With DFT-LDA, we obtain for ordered PbGe$_{0.75}$Sn$_{0.25}$ (space group P3m1) a bulk elastic modulus of 44 GPa.
Calculations on InScO$_{3}$ (space group R$\bar{3}$) with SCAN yield a hole effective mass (harmonic mean over directions) of 1.809 m0.
With HSE06 hybrid DFT, we obtain for HfCaNa$_{2}$Te$_{4}$ (space group P2/m) (under biaxial strain of -1.6% in the (001) plane) a distance from tellurium to the furthest atom in its first coordination sphere of 3.318 Å and an out-of-plane strain ε$_{⊥}$ for the (001) orientation of 1.196 %.
With SevenNet-l3i5 (machine-learned potential), we obtain for Si$_{5}$C$_{3}$ (space group I$\bar{4}$2m) a mean atomic volume of 12.7 Å³/atom.
Calculations on Cd$_{2}$SnCs$_{2}$Te$_{4}$ (space group C2/m) with DFT-LDA yield a theoretical lowest direct bandgap of 1.177 eV.
With DFT (PBEsol), we obtain for Pd2In (space group R3m) a bulk elastic modulus of 138 GPa.
With HSE06 hybrid DFT, we obtain for ordered Si$_{0.5}$Ge$_{0.5}$ (space group P6$_{3}$mc) a mean atomic volume of 21.4 Å³/atom.
With MACE-MPA-0 (machine-learned potential), we obtain for V6B3C (space group Amm2) a G$_{H}$ of 163.8 GPa, a modulus of elasticity (Hill average) of 414.6 GPa, a Poisson's ratio (Voigt–Reuss–Hill average) of 0.265, a polycrystalline longitudinal elastic wave velocity v$_{l}$ of 9.252 km/s, a v$_{t}$ (polycrystal) of 5.230 km/s and a Debye characteristic temperature from elastic data of 811.9 K.
With r2SCAN meta-GGA, we obtain for AuMoZr$_{2}$ (space group P4/mmm) an in-plane ρ$_{0}$ × λ (⊥ c) of 11.42 10⁻¹⁶ Ω m² and a bulk resistivity × MFP, c direction of 10.42 10⁻¹⁶ Ω m².
Calculations on Al$_{2}$GaInSb$_{2}$As$_{2}$ (space group Cm) with DFT (PBEsol) yield a polycrystalline longitudinal elastic wave velocity v$_{l}$ of 4.489 km/s, a v$_{t}$ (polycrystal) of 2.508 km/s and a Debye characteristic temperature from elastic data of 277.3 K.
With r2SCAN meta-GGA, we obtain for Nb4AsP3 (space group C2) a DOS near E$_{F}$ (about ±0.4 eV) of 0.231 states/eV per atom and a ΔH$_{mix}$ relative to NbAs (I41md) and NbP (I41md) of 10.99 meV atom⁻¹.
With RPA@r²SCAN, we obtain for Pt$_{3}$Ta$_{2}$ (space group I4/mmm) (remark: doubtful: it includes the strain energy of another functional's geometry) an E$_{f}$ of -0.65 eV/atom.
Calculations on ZnNaKTe$_{2}$ (space group I$\bar{4}$m2) with PET-OMat-S (machine-learned potential) yield a mean atomic volume of 32.6 Å³/atom.
With rVV10, we obtain for Al$_{5}$Rh$_{3}$ (space group Fmm2) a DOS near E$_{F}$ (about ±0.2 eV) of 0.410 states/eV per atom.
Calculations on Au$_{2}$Rb$_{2}$Cs$_{2}$HCl (space group P2/m) with DFT-LDA yield a theoretical bandgap energy of 1.86 eV.
With PET-MAD-S 1.6 (machine-learned potential), we obtain for C4Nb7Mo (space group P3m1) a mean atomic volume of 13.9 Å³/atom.
Calculations on Sc$_{2}$BN$_{3}$ (space group C2/m) with PET-OMAD-S (machine-learned potential) yield an E$_{f}$ of -1.15 eV/atom.
Calculations on TiTa2Sb (space group Ama2) with revTPSS (remark: doubtful: it includes the strain energy of another functional's geometry) yield an E$_{f}$ of -0.27 eV/atom.
With r2SCAN meta-GGA, we obtain for Co$_{3}$IrTa$_{2}$ (space group R$\bar{3}$m) a crystal density of 14.79 g/cm^3, a mean nearest-neighbour (NN) spacing of 2.526 Å and an average Ta-site bond length (16 nearest neighbors) of 2.901 Å.
Calculations on ZrSi$_{5}$N$_{8}$ (space group F$\bar{4}$3m) with r2SCAN meta-GGA yield an E$_{f}$ of -1.04 eV/atom.
With DFT (PBEsol), we obtain for CoIrCaSi$_{2}$ (space group I$\bar{4}$m2) an E$_{f}$ of -0.81 eV/atom.
Calculations on Y2SiMoO8 (space group I-4) with HSE06 hybrid DFT yield a crystal density of 5.147 g/cm^3, a mean nearest-neighbour (NN) spacing of 1.812 Å, a lattice parameter along the a axis of 5.022 Å, a cell length c of 11.00 Å and an average Si-site bond length (4 nearest neighbors) of 1.660 Å.
Calculations on Sn$_{2}$Rh (space group Fm$\bar{3}$m) (under biaxial strain of -1% in the (001) plane) with DFT (PBEsol) (remark: without LO-TO splitting) yield a highest phonon wavenumber at q = 0 (without LO–TO splitting) of 168 cm-1.
Calculations on Ta$_{2}$CaSrBa$_{2}$O$_{9}$ (space group P$\bar{3}$m1) with r²SCAN+D3(BJ) yield a direction-averaged optical dielectric constant of 4.151, a n$_{∞}$ (orientational average) of 2.037 and an extraordinary minus ordinary refractive index of -0.027.